DFT results

Ir3RhSi4 (Pm), neutral Ir interstitial, 32-atom cell, from the pure elements by HSE06 (remark: doubtful: it includes the strain energy of another functional's geometry) → defect formation energy 2.6 eV
tetragonal HfNb$_2$Al$_2$ (P4/mbm), mercury atom occupying an aluminum lattice site, 1/12 substitution by LDA (remark: doubtful: it includes the strain energy of another functional's geometry) → substitution energy 1.0 eV
monoclinic LaIrO$_4$(001) surface (P2$_1$/c), d$_{slab}$ = 11.1 Å by r²SCAN+rVV10 → surface energy 1.2 J/m²
triclinic Ni$_2$SeTe$_2$ (P-1) by SevenNet-0 (machine-learned potential) → volume 21 Å³ per atom
trigonal MgCd$_2$ZnSe$_4$ (P3m1), bromine atom occupying a selenium lattice site (next to 3 Mg and 1 Zn), 1/16 substitution by r2SCAN → lattice constant a 4.243 Å, lattice constant c 13.95 Å, mean distance from the doped site to its 4 nearest neighbours 2.802 Å, change in volume per atom 1.963 %
hexagonal La$_6$AlSb$_2$(10-10) surface (P-62m), d$_{slab}$ = 22.0 Å by r2SCAN → mean distance to the nearest neighbour 3.217 Å, distance between the film's outermost nuclei 20.53 Å, shortest distance between two atoms 3.101 Å
rhombohedral Ga$_3$B$_2$NP$_4$(11-20) surface (R3m), d$_{slab}$ = 6.9 Å by r2SCAN → electron affinity 4.3 eV
monoclinic CoCu$_2$Al$_4$ (Cm) by EAM (force field) → lowest optical phonon at the zone centre (negative if imaginary) 91.35 cm⁻¹